Simulation summary

In3 O6 Sn1 (#148); r2SCAN; mean atomic volume: 14.1 Å3/atom
B4 Os4 Sr1 Th1 (#22); r2SCAN; mean atomic volume: 15.2 Å3/atom